First-principles data

| formula | symmetry | theory | remark | calculated band-gap energy [eV] |
|---|---|---|---|---|
| Ga₃Nd₃Ge₂O₁₀S₃ | P6̄2c, hexagonal | PBE+D3 | 4f levels left out | 3.1 |